Compound & Symmetry & Case & Functional & Remark & Result \\
\hline
tetragonal La$_2$Ni$_4$SnSb$_3$ & No. 115 & (112) surface, spin-unpolarized & DFT-r2SCAN & - & work function φ 3.97 eV \\
rhombohedral CaGa & No. 166 & - & DFT-r2SCAN & - & calculated density 3.09 g/cc; formation energy with respect to competing phases 78 meV per atom; E$_{coh}$ 2.92 eV atom⁻¹; density of states at the Fermi level 0.39 per eV per atom \\
Fe11Ru5 & P4/mmm & - & DFT-r2SCAN & - & maximum local magnetic moment 3.01 Bohr magnetons; magnetic polarization J 2.02 T; absolute value of the spin polarization at E$_F$ 38 %; lowest energy among non-FM spin configurations, referenced to FM 47 meV per magnetic atom \\
pyrochlore samarium zirconate & - & - & DFT-HSE06 & 4f levels left out & calculated VBM–CBM gap 4.84 eV \\